DFT results

monoclinic AlIn<sub>3</sub>NP<sub>3</sub> (Cm) by r2SCAN -> V/N 21.3 Å^3/atom
cubic NaKInGaF<sub>6</sub> (F-43m) by PET-MAD-S 1.6 (machine-learned potential) -> Debye temperature from elastic wave velocities 317.4 K
tetragonal Al<sub>4</sub>SnSiSe<sub>2</sub> (I-4) by LDA (remark: doubtful) -> electron effective mass m* 0.34 m_0
tetragonal VO (P4/nmm) by PBEsol (remark: without LO-TO splitting) -> ω<sub>max</sub>(Γ) 488 cm⁻¹
ScGaN2 (P4mm), on the lattice of ScAlN2 by PBEsol -> theoretical lowest direct bandgap 0.241 eV
orthorhombic MgCd<sub>2</sub>Zn<sub>3</sub>Te<sub>6</sub> (Pmm2) by r2SCAN -> E<sub>form</sub> -0.63 eV atom⁻¹
α-NbPd<sub>3</sub>, -0.5% biaxial strain in the (110) plane by r2SCAN -> ε<sub>zz</sub> (z normal to the (110) plane) 0.411 %
orthorhombic Li<sub>5</sub>NBr<sub>2</sub> (Immm), at 12 GPa by HSE06 -> theoretical electronic band gap 3.31 eV
hexagonal ZrAuAl (P6<sub>3</sub>/mmc), -1.5% uniaxial strain along [11-20] by HSE06 -> theoretical electronic band gap 0.00 eV
tetragonal Zr<sub>2</sub>MoPd (P4/mmm) by vdW-DF3-opt1 -> DOS near E<sub>F</sub> (about ±0.2 eV) 0.634 states/eV per atom, average band velocity magnitude at E<sub>F</sub> 3.662 10⁵ m/s
trigonal silver dicyanamide (AgC<sub>2</sub>N<sub>3</sub>), +3% uniaxial strain along [1-100] by r2SCAN -> lowest zone-center optical phonon frequency (negative if imaginary) 10.96 cm⁻¹, average ε<sub>∞</sub> 3.573, static refractive index n(0) averaged over directions 1.890
orthorhombic SnSi<sub>3</sub>CGe<sub>3</sub> (Pmm2) by r2SCAN -> V/N 19.7 Å^3/atom